First-principles data

At the PBEsol ΔSCF on r2SCAN+rVV10 geometries level, a surface Mo atom (bonded to 10 Mo, and to C of the adsorbate; 0.1 Å above the adsorbate-free surface's top heavy atom; one of 2 alike) beside intact adsorbed CH2 on bare Mo(110) (coverage 0.89 per nm²) shows a Mo 3d5/2 core-level binding energy (CLBE, Fermi-level reference, aligned to one measured peak) of 227.76 eV and a Mo 3d5/2 relative binding energy (substrate line set to zero) of -0.13 eV.